{"compound": "Ir3Ru", "space_group": "Pm-3m", "method": "LDA", "remark": "doubtful: it includes the strain energy of another functional's geometry", "ΔE_mix vs. Fm-3m Ir and Fm-3m Ru [meV per atom]": -59.37}